Computed values

formula; space group; system; method; remark; result
Sc2AgZn; P4/mmm; Hf substituting for Sc, 1 in 16; HSE06; -; density of states N(E) averaged over approximately E_F ± 0.4 eV 0.557 states/eV per atom
ZnNiIrSr; R3m; (112̄0) surface plane, 8.4 Å thin film; r2SCAN; -; vacuum work function 3.8 eV
hexagonal pentatitanium trisilicide; -; -; r²SCAN+rVV10; -; density of states N(E) averaged over approximately E_F ± 0.4 eV 0.634 states/eV per atom
Rb2CoNi2S4; Fmmm; neutral H interstitial, 36-atom cell; r2SCAN; -; largest host-atom relaxation distance 0.179 Å
Sc4GeCBi; P21/m; neutral Ge interstitial, 28-atom cell, from the pure elements; MS-B86bl; doubtful: it includes the strain energy of another functional's geometry; E_form 0.7 eV
stannite-type ZnCu₂SiTe₄; -; iron substitutional on silicon, substituted fraction x = 1/4; r²SCAN+rVV10; -; energy of substitution 0.4 eV
Al₄N₃P; P3m1; germanium substitutional on phosphorus, substituted fraction x = 1/4; r2SCAN; -; energy of substitution 1.8 eV
InAg₃; C2/m; tin substitutional on indium, substituted fraction x = 1/8; r2SCAN; -; "unit cell dimension a 5.907 Å; unit-cell parameter b 5.903 Å; lattice constant c 8.929 Å; ⟨d⟩ from the doped site to its 12 NNs 2.974 Å; change in average atomic volume 0.334 %"
MoSi2-type AlAu₂; I4/mmm; -; AM05; -; density of states N(E) averaged over approximately E_F ± 0.4 eV 0.234 states/eV per atom
Sn₂CaK₂S₄; C2/m; (100) surface plane, 19.5 Å thin film; WC; -; E_vac − E_CBM 2.8 eV
Al₇Ag₂Y₃; R3̄m; -; rev-vdW-DF2; doubtful: it includes the strain energy of another functional's geometry; formation enthalpy -0.5 eV atom⁻¹
Os₃YB₂; P6/mmm; neutral missing yttrium atom, 36 atoms/cell; r2SCAN; -; "average outward displacement of the defect's nearest neighbors -0.002 Å; largest host-atom relaxation distance 0.373 Å"
Cd₄CsP₃; P4/mmm; neutral hydrogen interstitial, 32 atoms per supercell, pure elements as reference; AM05; doubtful: it includes the strain energy of another functional's geometry; E_form 0.5 eV
Al₂Mg₃Se₆; R3; neutral aluminum-on-magnesium antisite defect, 33 atoms per supercell, pure elements as reference; PBEsol; doubtful; E_form 2.2 eV
tungsten mononitride; Pm3̄m; (110) surface plane, 3.9 Å thin film; PBEsol; -; surface energy 4.0 J m⁻²
CdSr₂AsSb; Cmc2₁; selenium substitutional on antimony, substituted fraction x = 1/6; PET-OMAD-S (machine-learned potential); -; energy of substitution -1.2 eV